Calculated properties

Formula	Space group	Theory	Result	expt.
Al4Ga2Mg3	P-62m	r2SCAN meta-GGA	crystal density 3.19 g cm⁻³; energy above the convex hull of competing phases 25 meV per atom; cohesion energy 2.86 eV per atom; N(EF) 0.29 per eV per atom	-
IrMg2H4	I4/mmm	r2SCAN meta-GGA	crystal density 5.87 g cm⁻³; energy above the convex hull of competing phases 2 meV per atom; cohesion energy 3.27 eV per atom; N(EF) 0.13 per eV per atom	-
Al3Ga6Co2Ba	P6/mmm	r2SCAN meta-GGA	crystal density 6.04 g cm⁻³; energy above the convex hull of competing phases 24 meV per atom; cohesion energy 3.66 eV per atom; N(EF) 0.12 per eV per atom	-
Al2Zn3Hg	P6_3/mmc	r2SCAN meta-GGA	crystal density 7.54 g cm⁻³; cohesion energy 1.90 eV per atom; N(EF) 0.298 per eV per atom	-
B2 AlRh	-	r2SCAN meta-GGA	crystal density 8.18 g cm⁻³; energy above the convex hull of competing phases -177 meV per atom; cohesion energy 5.68 eV per atom; N(EF) 0.21 per eV per atom	density = 8.1 g/cm³ (X-ray)
CdLaCsTe3	Cmcm	r2SCAN meta-GGA	crystal density 5.17 g cm⁻³; energy above the convex hull of competing phases -21 meV per atom; cohesion energy 3.47 eV per atom	density = 5.404 g/cm³ (orthorhombic, calculated from X-ray cell)
Cs2Ti3O7	P-421m	r2SCAN meta-GGA	crystal density 3.66 g cm⁻³; energy above the convex hull of competing phases 44 meV per atom; cohesion energy 5.92 eV per atom	-
PbF2	P6_3mc	r2SCAN meta-GGA	crystal density 8.08 g cm⁻³; cohesion energy 4.03 eV per atom	PbF2 (phase not stated): density = 8.24 g/cm³ (293 K, one of two values), cohesive energy = 3.51 eV per atom (heats of formation)
PtMg2Si	P6_3/mmc	r2SCAN meta-GGA	crystal density 6.72 g cm⁻³; cohesion energy 4.11 eV per atom; N(EF) 0.21 per eV per atom	-
SrICl	Pnma	r²SCAN+rVV10	crystal density 4.53 g cm⁻³; energy above the convex hull of competing phases -34 meV per atom; cohesion energy 4.04 eV per atom	SrICl (phase not stated): density = 4.1 g/cm³ (Eu2+-doped)
SnRh3	I4/mmm	r2SCAN meta-GGA	crystal density 11.73 g cm⁻³; energy above the convex hull of competing phases 21 meV per atom; cohesion energy 5.16 eV per atom; N(EF) 0.89 per eV per atom	-
NaAg3Br4	Pm-3m	r²SCAN+rVV10	crystal density 5.78 g cm⁻³; energy above the convex hull of competing phases 5 meV per atom; cohesion energy 2.84 eV per atom	-